AlGeS (space group R-3m) | r2SCAN+D4 | volume 22.2 Å³/atom